First-principles data

crystal, theory, remark, result
GaSb on AlGa2InSb4 (ε = +0.9%) with cation-first stacking, our DFT code (LDA), positive if it keeps its carrier in the second material, VBM offset -0.170 eV; ΔE_c -0.234 eV
anion-first AlGa3P4 on +1.2% strained Si, VASP (LAK), positive if it keeps its carrier in the second material, VBM offset 0.155 eV; ΔE_c 1.01 eV
"AlP on SiGe3 at −0.76% strain, cation first, with Sb–Zn pairs", HSE06 with PBE spin-orbit shift and PBE potential alignment, positive if it keeps its carrier in the second material, VBM offset 1.09 eV; ΔE_c 0.148 eV
GaInP2/Ge with a cation-terminated interface and Ga–Sn pairs at +1% strain, VASP (LAK), positive if it keeps its carrier in the second material, VBM offset 1.38 eV; ΔE_c -0.114 eV
MgZn3Se4 on Ga3InAs4 (ε = +0.8%) with cation-first stacking, VASP (LAK), positive if it keeps its carrier in the second material, VBM offset 1.46 eV; ΔE_c 0.106 eV
"AlInAs2 on InAs at +0% strain, cation first", our DFT code (PBE), positive if it keeps its carrier in the second material, VBM offset 0.0433 eV; ΔE_c 0.603 eV
AlSb on GaSb (ε = −2.25%) with cation-first stacking, our DFT code (r²SCAN), positive if it keeps its carrier in the second material, VBM offset 0.350 eV; ΔE_c 0.297 eV
anion-first AlGaP2 on +1.4% strained Si, VASP (PBE), positive if it keeps its carrier in the second material, VBM offset 0.304 eV; ΔE_c 0.828 eV
"AlInP2 on GaAs at +0% strain, cation first", our DFT code (PBE), positive if it keeps its carrier in the second material, VBM offset 0.561 eV; ΔE_c 0.652 eV
Al3GaP2As2 on Ga4PAs3 (ε = +0%) with cation-first stacking, our DFT code (r²SCAN), positive if it keeps its carrier in the second material, VBM offset 0.413 eV; ΔE_c -0.133 eV
"Al2AsSb/Ge5Sn3 (anion first, ε = −1.2% in Ge5Sn3)", HSE06 with PBE spin-orbit shift and PBE potential alignment, positive if it keeps its carrier in the second material, VBM offset 0.717 eV; ΔE_c 0.911 eV
"In4PAs3 on Al3GaSb4 at −1% strain, cation first", our DFT code (LDA), positive if it keeps its carrier in the second material, VBM offset 0.287 eV; ΔE_c -0.906 eV
AlSb on AlGa3Sb4 (ε = +0.9%) with cation-first stacking, our DFT code (r²SCAN), positive if it keeps its carrier in the second material, VBM offset 0.293 eV; ΔE_c 0.519 eV
Ga3InAs2Sb2 on InAs (ε = −1.2%) with cation-first stacking, HSE06 with PBE spin-orbit shift and PBE potential alignment, positive if it keeps its carrier in the second material, VBM offset -0.323 eV; ΔE_c 0.199 eV
"MgZn3Se3Te on Ga2In2PAs3 at +0.45% strain, cation first", our DFT code (PBE), positive if it keeps its carrier in the second material, VBM offset 0.977 eV; ΔE_c 0.118 eV
Al3InAsSb3 on Ga3InSb4 (ε = +0%) with cation-first stacking, HSE06 with PBE spin-orbit shift and PBE potential alignment, positive if it keeps its carrier in the second material, VBM offset 0.371 eV; ΔE_c 0.241 eV
"Al3InAs4/Ge7Sn (anion first, ε = +1% in Ge7Sn)", HSE06 with PBE spin-orbit shift and PBE potential alignment, positive if it keeps its carrier in the second material, VBM offset 0.828 eV; ΔE_c 1.20 eV
GaInAs2 on Ga3InAs4 (ε = +0.8%) with cation-first stacking, our DFT code (PBE), positive if it keeps its carrier in the second material, VBM offset -0.0428 eV; ΔE_c -0.0633 eV
MgZnCd2Se4 on GaInAs2 (ε = +1.1%) with cation-first stacking, HSE06 with PBE spin-orbit shift and PBE potential alignment, positive if it keeps its carrier in the second material, VBM offset 1.52 eV
"Al4AsSb3 on Ga3InSb4 at +0% strain, cation first", our DFT code (r²SCAN), positive if it keeps its carrier in the second material, VBM offset 0.352 eV; ΔE_c 0.439 eV
"Zn2Cd2STe3 on GaSb at +0% strain, cation first", VASP (PBE), positive if it keeps its carrier in the second material, VBM offset 0.927 eV; ΔE_c -0.190 eV
"GaP on Si7Ge at +1% strain, cation first", our DFT code (r²SCAN), positive if it keeps its carrier in the second material, VBM offset 0.753 eV; ΔE_c 0.332 eV
"MgZn2CdSe4 on InAs at −0.5% strain, cation first", VASP (PBE), positive if it keeps its carrier in the second material, VBM offset 1.10 eV; ΔE_c 0.366 eV
"MgZn2CdSe4 on Ga3InAs4 at +1% strain, cation first", VASP (LAK), positive if it keeps its carrier in the second material, VBM offset 1.46 eV; ΔE_c -0.0281 eV
"AlAs/GaAs (anion first, ε = +0% in GaAs)", VASP (LAK), positive if it keeps its carrier in the second material, VBM offset 0.556 eV; ΔE_c 0.127 eV
"AlIn3PAs3 on +0.25%-strained AlIn3As4 (cation first, with Ge–Ge pairs)", our DFT code (LDA), positive if it keeps its carrier in the second material, VBM offset 0.370 eV; ΔE_c -0.193 eV
"InAs on Al3InSb4 at −1% strain, cation first", VASP (PBE), positive if it keeps its carrier in the second material, VBM offset 0.200 eV; ΔE_c -1.41 eV
"In2PSb on GaSb at +1.2% strain, cation first", our DFT code (r²SCAN), positive if it keeps its carrier in the second material, VBM offset 0.261 eV; ΔE_c -0.391 eV
"MgCdSe2 on In4PAs3 at +1% strain, cation first", HSE06 with PBE spin-orbit shift and PBE potential alignment, positive if it keeps its carrier in the second material, VBM offset 1.51 eV
Ga2In2AsSb3 on InAs (ε = −1%) with cation-first stacking, VASP (LAK), positive if it keeps its carrier in the second material, VBM offset -0.655 eV; ΔE_c 0.142 eV
"AlIn3As2Sb2 on InAs at −1% strain, cation first", VASP (LAK), positive if it keeps its carrier in the second material, VBM offset -0.383 eV; ΔE_c 0.362 eV
"In4PAs3/AlGaSb2 (anion first, ε = −1% in AlGaSb2)", HSE06 with PBE spin-orbit shift and PBE potential alignment, positive if it keeps its carrier in the second material, VBM offset 0.431 eV; ΔE_c -0.802 eV